DFT results

Nb9AuIn (I4mm); r²SCAN; modulus of rigidity (G) 30 GPa; modulus of elasticity 86 GPa
Fe3CoSi8 (C2/m); r²SCAN; modulus of rigidity (G) 93 GPa; modulus of elasticity 239 GPa
Sc2InO (P6_3/mmc); r²SCAN; modulus of rigidity (G) 75 GPa; modulus of elasticity 183 GPa
TiIr3Al2 (P4/mmm); r²SCAN; modulus of rigidity (G) 123 GPa; modulus of elasticity 318 GPa
V3CoB4 (Pmm2); r²SCAN; modulus of rigidity (G) 208 GPa; modulus of elasticity 499 GPa
Er2RuIr (Fm-3m); r²SCAN; modulus of rigidity (G) 66 GPa; modulus of elasticity 172 GPa
chalcopyrite CaGeN2; r²SCAN; modulus of rigidity (G) 55 GPa; modulus of elasticity 144 GPa
Ca2Mg2Hf3ZrO12 (P41); r²SCAN; modulus of rigidity (G) 104 GPa; modulus of elasticity 263 GPa
NiZnAl2 (P4_2/mnm); r²SCAN; modulus of rigidity (G) 69 GPa; modulus of elasticity 173 GPa
Be2GeO4 (I-42d); GGA-PBEsol; modulus of rigidity (G) 98 GPa; modulus of elasticity 247 GPa
Zn4Sb2O9 (P-3c1); r²SCAN; modulus of rigidity (G) 62 GPa; modulus of elasticity 165 GPa
η-carbide-type Hf4Ni2O; r²SCAN; modulus of rigidity (G) 85 GPa; modulus of elasticity 217 GPa
NiCuAl3 (P2/m); r²SCAN; modulus of rigidity (G) 94 GPa; modulus of elasticity 228 GPa
orthorhombic CrB; r²SCAN; modulus of rigidity (G) 239 GPa; modulus of elasticity 560 GPa
CoNi (Pmma); GGA-PBEsol; modulus of rigidity (G) 110 GPa; modulus of elasticity 286 GPa [lab value: CoNi (fcc, Fm-3m): shear modulus = 69.6 GPa, Young's modulus = 183.4 GPa (tensile test)]
ZrReSi (P-62m); r²SCAN; modulus of rigidity (G) 139 GPa; modulus of elasticity 345 GPa